First-principles data

Formula	Symmetry	Case	experiment	Functional	Remark	Result
SnSi3C4	P3m1	(11-20) surface, 8.0 Å film	-	DFT-LDA	doubtful: it includes the strain energy of another functional's geometry	γ_surf 2.45 J m⁻²
θ-Al2Cu	I4/mcm	(101) surface, 7.6 Å film	-	DFT (PBE)	-	N(E) within ~0.2 eV of E_F 0.371 states/eV per atom
LaSc	P4/mmm	-	-	DFT-LDA	-	N(E) within ~0.4 eV of E_F 1.289 states/eV per atom
α-ZrSi	Pnma, orthorhombic	neutral Zr vacancy (V_Zr), 32-atom host supercell, Zr-rich regime	-	r2SCAN meta-GGA	-	formation enthalpy 4.07 eV
(1 1 1)-oriented fcc Zr surface	-	10.3 Å thick film	Zr (phase not stated): work function = 4.1 eV (polycrystal, Richardson value with fitted prefactor, thermionic emission)	r2SCAN meta-GGA	-	E_vac − E_F 4.31 eV
(11-20)-oriented InGaSb2 surface	P3m1, trigonal	8.9 Å thick film	bulk Ga0.5In0.5Sb (alloy, F-43m): band gap = 0.34 eV	DFT (PBE)	-	calculated minimum direct energy gap 1.138 eV
NiAgIn3	P3m1, trigonal	-	-	PET-OMat-S (machine-learned potential)	-	lowest zone-center optical phonon frequency (negative if imaginary) 67.93 cm⁻¹
LaYCo4Au4As4	Pm	-	-	DFT (PBE)	-	N(E) within ~0.4 eV of E_F 0.758 states/eV per atom; spin polarization near E_F -16.79 %; largest on-site spin moment 0.538 μB